clean AlN(10-10) surface with an adsorbed Au_4 cluster, best structure from the search, no reaction with the substrate | rev-vdW-DF2 (remark: the same calculation in r2SCAN+rVV10 missed its lab check; a larger cell may hold a lower, longer shape) | binding energy per atom against isolated adatoms (positive if bound): 0.73 eV | energy to detach one atom as an isolated adatom: 1.10 eV | energy per atom relative to the bulk metal: 0.49 eV | binding energy per atom against free atoms (positive if bound): 2.88 eV | energy to split into adsorbed clusters of 2 and 2 atoms: 0.31 eV
a 6-atom Au cluster on bare TiC(100), lowest form found, unreacted with the surface | r²SCAN+rVV10 (remark: this method missed its lab check) | binding energy per atom against isolated adatoms (positive if bound): 0.78 eV | energy to detach one atom as an isolated adatom: 1.04 eV | energy per atom relative to the bulk metal: 0.60 eV | binding energy per atom against free atoms (positive if bound): 3.22 eV | energy to split into adsorbed clusters of 4 and 2 atoms: 1.43 eV | energy to split into adsorbed clusters of 3 and 3 atoms: 0.81 eV
cluster of 5 Ta atoms on a single layer of 1T-HfS2, best structure from the search, no reaction with the substrate | r²SCAN+rVV10 (remark: this method missed its lab check; the program warned about an electronic state) | binding energy per atom against isolated adatoms (positive if bound): 0.66 eV | energy per atom relative to the bulk metal: 2.46 eV | binding energy per atom against free atoms (positive if bound): 5.84 eV
2-atom Au cluster on the Ti(0001) surface, best structure from the search, no reaction with the substrate | RPBE (remark: the same calculation in r2SCAN+rVV10 missed its lab check; the slab's magnetism may be an artefact) | binding energy per atom against isolated adatoms (positive if bound): -0.02 eV | energy to detach one atom as an isolated adatom: -0.05 eV | energy per atom relative to the bulk metal: -1.16 eV | binding energy per atom against free atoms (positive if bound): 3.62 eV
a 5-atom Co cluster on monolayer WSe2, lowest form found, unreacted with the surface | r²SCAN+rVV10 (remark: this method missed its lab check; rests on an intact structure that is metastable against reacting with the surface) | binding energy per atom against isolated adatoms (positive if bound): 0.89 eV | energy to detach one atom as an isolated adatom: 1.40 eV | binding energy per atom against free atoms (positive if bound): 2.60 eV | energy to split into adsorbed clusters of 3 and 2 atoms: 1.69 eV
3-atom Sb nucleus on a substrate-free MoS2 monolayer with one S vacancy for every 16 top S sites, best structure from the search, no reaction with the substrate | r²SCAN+rVV10 (remark: this method missed its lab check; each separated part has a vacancy of its own) | binding energy per atom against isolated adatoms (positive if bound): -0.81 eV | energy to detach one atom as an isolated adatom: -0.76 eV
2-atom Zn cluster on bare Ti-terminated TiN(111), best structure from the search, no reaction with the substrate | r²SCAN+rVV10 (remark: this method missed its lab check; the slab's magnetism may be an artefact) | binding energy per atom against isolated adatoms (positive if bound): 0.08 eV | energy to detach one atom as an isolated adatom: 0.16 eV | energy per atom relative to the bulk metal: -0.31 eV | binding energy per atom against free atoms (positive if bound): 1.99 eV
2-atom Pd cluster on the Cu(111) surface, best structure from the search, no reaction with the substrate | PBEsol (remark: the same calculation in r2SCAN+rVV10 missed its lab check) | binding energy per atom against isolated adatoms (positive if bound): 0.20 eV | energy to detach one atom as an isolated adatom: 0.39 eV | energy per atom relative to the bulk metal: 0.78 eV | binding energy per atom against free atoms (positive if bound): 3.67 eV
6-atom W cluster on the Al(111) surface, best structure from the search, no reaction with the substrate | PBEsol (remark: the same calculation in r2SCAN+rVV10 missed its lab check; rests on an intact structure that is metastable against reacting with the surface) | binding energy per atom against isolated adatoms (positive if bound): 2.23 eV | energy to detach one atom as an isolated adatom: 2.96 eV | energy per atom relative to the bulk metal: 2.25 eV | binding energy per atom against free atoms (positive if bound): 6.89 eV | energy to split into adsorbed clusters of 3 and 3 atoms: 2.64 eV
Al_3/α-cristobalite SiO2(101) with 4.9 single Si–OH groups per nm², best structure from the search, no reaction with the substrate | PBEsol (remark: the same calculation in r2SCAN+rVV10 missed its lab check; rests on an intact structure that is metastable against reacting with the surface) | binding energy per atom against isolated adatoms (positive if bound): 1.02 eV | energy to detach one atom as an isolated adatom: 2.13 eV | energy per atom relative to the bulk metal: 1.99 eV | binding energy per atom against free atoms (positive if bound): 1.82 eV
Pt_2 on bare Si(100)-p(2×2) with tilted (buckled) dimers, best structure found, including reacted configurations | HSE06+D3(BJ)//r²SCAN+rVV10 (remark: the same calculation in r2SCAN+rVV10 missed its lab check; an atom lies within the surface; it reacts with the surface, and a lower structure may well be missing; the program warned about an electronic state) | binding energy per atom against isolated adatoms (positive if bound): 0.07 eV
a 2-atom Al cluster on bare NiAl(110), lowest form found, unreacted with the surface | RPBE (remark: the same calculation in r2SCAN+rVV10 missed its lab check) | binding energy per atom against isolated adatoms (positive if bound): 0.18 eV | energy to detach one atom as an isolated adatom: 0.36 eV | energy per atom relative to the bulk metal: 0.19 eV | binding energy per atom against free atoms (positive if bound): 2.96 eV
clean GaN(10-10) surface with an adsorbed Al_2 cluster, best structure from the search, no reaction with the substrate | PBEsol (remark: the same calculation in r2SCAN+rVV10 missed its lab check) | binding energy per atom against isolated adatoms (positive if bound): 0.40 eV | energy to detach one atom as an isolated adatom: 0.81 eV | energy per atom relative to the bulk metal: 0.45 eV | binding energy per atom against free atoms (positive if bound): 3.36 eV
3-atom Cu cluster on the W(110) surface, best structure from the search, no reaction with the substrate | r²SCAN+rVV10 (remark: this method missed its lab check) | binding energy per atom against isolated adatoms (positive if bound): 0.16 eV | energy to detach one atom as an isolated adatom: 0.26 eV | energy per atom relative to the bulk metal: 0.05 eV | binding energy per atom against free atoms (positive if bound): 4.09 eV
3-atom Pd cluster on the Ta(110) surface, best structure from the search, no reaction with the substrate | r²SCAN+rVV10 (remark: this method missed its lab check) | binding energy per atom against isolated adatoms (positive if bound): 0.03 eV | energy to detach one atom as an isolated adatom: 0.07 eV | binding energy per atom against free atoms (positive if bound): 5.49 eV
a 3-atom Ti cluster on Ru(0001), lowest form found, unreacted with the surface | PBEsol (remark: the same calculation in r2SCAN+rVV10 missed its lab check) | binding energy per atom against isolated adatoms (positive if bound): -0.05 eV | energy to detach one atom as an isolated adatom: -0.03 eV | energy per atom relative to the bulk metal: -0.86 eV | binding energy per atom against free atoms (positive if bound): 6.69 eV